subsurface C_i beneath Al/Co-terminated CoAl(110), most stable subsurface site at depths of 2.15 to 4.3 Å, 1.5 C per nm²
functional: RPBE on rescaled rev-vdW-DF2 geometries
remark: the same calculation in rev-vdW-DF2 missed its lab check on pure metals; a whole plane shifted sideways, so it may depend on the slab's size
absorption energy E_abs (C from gaseous CH₄ minus 2 H₂, negative values exothermic): 4.17 eV
E_rel with respect to C_ads: 2.24 eV

model SiOCH: methylated a-SiO₂, 2.8 Si-CH₃ nm⁻², 1.4 OH nm⁻², RuO4 adsorbed on a full inhibitor layer of butyltrihydroxysilane (bound by Si(nBu)(OH)3 → SiC4H11O3* + H*; 2.8 per nm²), less one molecule per cell,, 1.45 nm² surface unit cell, gas-phase pressure of 10 Pa
functional: transition-state theory on optB88-vdW//r²SCAN+rVV10
remark: not checked against measurements; one patch of a glass that a learned potential made; the slab may have a lower form; with estimated vibrations
log10(equilibrium coverage) of the molecularly adsorbed species at 250 °C, as a fraction of sites and with reactions neglected: -4.2

freestanding (-111)-oriented monoclinic HfO₂ (P21/c) thin film with a thickness of 5 cation layers, O → 2 Cl substitution, 1 per 44 Å² on each side
functional: one-shot HSE06 on r²SCAN+rVV10 orbitals and geometries
remark: not checked against measurements; the k-mesh can miss a band edge
mean IE of the two faces: 8.25 eV
electron affinity averaged over both surfaces: 2.95 eV
calculated Eg (counting any surface states): 5.30 eV

PhSH adsorbed on amorphous Al2O3 with 7.2 OH per nm², associative (non-dissociative) adsorption at 0.90 nm⁻²
functional: RPBE-D3//r²SCAN+rVV10
remark: not checked against measurements; one small patch, and a learned potential made the glass; the surface is metastable, as it has a lower form
E_ads (negative for stable adsorption): -1.06 eV

cubic NiAl (nickel monoaluminide) (Pm-3m), tensile axis ∥ [110], all other σij = 0
functional: r²SCAN
remark: past the first instability in r2SCAN
volume change at 25% tensile strain: 15.8 %
volume change at 27.5% tensile strain: 17.6 %

adsorbate-free Ru(0001), C atom (in C6H5S; bonded to H and 2 C, and to Ru of the surface; C-C 1.43 to 1.44 Å, C-surface Ru 2.55 Å; one of 2 alike) of reacted PhSH (split into C6H5S (on Ru) and H (on Ru)), adsorbed at an areal density of 0.99/nm²
functional: PBEsol ΔSCF on r²SCAN+rVV10 geometries
remark: its lab check passed, but had no case like this; other products may be lower
BE(C 1s) relative to the Fermi edge with single-line experimental calibration: 284.59 eV

NbCl5 adsorbed on Si0.5Ge0.5(100)-(2×1), with one H on each dimer atom, coverage 0.82 per nm², intact
functional: r²SCAN+rVV10
remark: one random arrangement of the alloy
d_min(Nb_ads-H_surf): 2.01 Å
largest Nb-Cl bond length change upon adsorption: 0.062 Å

the aqueous cleavage of the Si-H bond of Si(GeH3)(OH)2-H (a cluster model of SiGe) by OH⁻, 3 further explicit waters, etchant at 1 mol/L, associative path
functional: DLPNO-CCSD(T)/CBS//B3LYP-D4 plus ωB97M-V/SMD solvation
remark: this method missed its lab check
relative Gibbs energy of the pre-reactive complex (25 °C, separated reactants as zero): -10.6 kJ mol⁻¹
activation free energy from the separated reactants to the first transition state (Si–O bond formation) at 25 °C: 41.4 kJ mol⁻¹
Gibbs energy of the addition intermediate at 25 °C measured from the isolated reactants: 2.2 kJ mol⁻¹
G_rel of the second TS (Si–H bond rupture with H transfer, 25 °C, zero at the isolated reactants): 44.4 kJ mol⁻¹
Gibbs free energy of the product complex relative to the separated reactants at 25 °C: -102.3 kJ mol⁻¹

amorphous Si₃N₄ with 4.3 NH₂ and 4.3 NH per 100 Å² of surface, reaction N-H* + Hf(NEtMe)4 → N-Hf(NEtMe)3* + HNEtMe (Hf(NEtMe)4 = tetrakis(ethylmethylamido)hafnium) at a full inhibitor layer of acetylacetone (enol) (bound by Hacac + NH2* → C5H7O2* + NH3; 3.4 per nm²), 1.16 nm² surface unit cell, gas-phase pressure of 10 Pa
functional: transition-state theory on optB88-vdW//r²SCAN+rVV10
remark: not checked against measurements; from a constrained structure, not a true saddle; its edge-sharing tetrahedra may be unusually reactive; one patch of a glass that a learned potential made; the slab has a lower form; with estimated vibrations
base-10 logarithm of the unimolecular rate constant from the adsorbed state in s⁻¹ at 250 °C: -62.2

freestanding (110)-oriented monoclinic ZrO₂ (P21/c) thin film with a thickness of 5 cation layers, bare surfaces
functional: PBEsol on r²SCAN+rVV10 geometries
remark: not checked against measurements
surface energy per unit area (mean of both faces): 1.59 J/m^2
E_rel (reference: bulk monoclinic P21/c): 767.4 meV per cation
absolute difference in E_vac between the top and bottom surfaces: 0.04 eV

InGaZnO₄ (amorphous, quench rate = 3 K/ps), O atom (of a hydroxyl; neighbours Zn at 2.01 Å (which has 4 O), In at 2.28 Å (6 O), In at 2.30 Å (5 O); H at 0.987 Å; 0.99 Å from the defect) at interstitial H (charge +1; as a hydroxyl; nearest metals Zn at 2.4 Å, In at 2.6 Å, In at 2.7 Å, Zn at 2.9 Å and Zn at 3.0 Å)
functional: LAK ΔSCF on r²SCAN geometries
remark: a learned potential made the glass; without the cell's charged background, about 0.2 eV higher per unit of positive charge
O 1s core-level shift (CLS) from the mean O binding energy in the pristine film: 1.93 eV

NbC (Fm-3m), Ru migration by the vacancy mechanism, on Nb's site, paired with a vacancy of Nb, rich limits set by the pure elements or spontaneous vacancies, ignoring other compounds
functional: r²SCAN
remark: this method missed its lab check; diffusion in real samples may be far faster
activation energy for diffusion including vacancy formation in the niobium-rich limit: 7.14 eV
activation energy for diffusion including vacancy formation in the carbon-rich limit: 7.08 eV

(111) SrTiO₃/LaAlO₃ perovskite SL, alternating 2 and 2 cation planes, zero stress
functional: HSE06 on r²SCAN+rVV10 geometries
remark: not checked against measurements
E − 0.5 E(perovskite SrTiO₃) − 0.5 E(perovskite LaAlO₃): 40.4 meV per formula unit

substrate-free 1L 2H-WS₂ with one Na adatom
functional: HSE06
remark: a carrier spreads over the cell; such sites, shapes and spins missed their lab check
net spin magnetic moment (q = 0): 1 μB
minimum Na–S distance for defect charge 0: 2.77 Å
h_Na above the outer atomic plane (q = 0): 2.05 Å
Bader (QTAIM) charge of the Na atom, q = 0: 0.90 e

MoCl₅ adsorbed on Mo(321) with an H precoverage of 10.8 nm⁻², cell cross-section 1.11 nm^2
functional: r²SCAN+rVV10//rev-vdW-DF2
remark: the same calculation in rev-vdW-DF2 missed its lab check on clean surfaces; the layer rearranges into a higher form than its reference, and a lower one may exist; it may split as it lands
adsorption energy (negative values indicate binding): -5.43 eV

reaction WOCl₄(OH₂)(g) + e⁻ → WCl₄(OH₂)⁺(g) + O⁻(g) + e⁻
functional: PBE0-D3(BJ)//ωB97X-D3(BJ)
remark: not checked against measurements
thermodynamic threshold energy at 0 K: 12.11 eV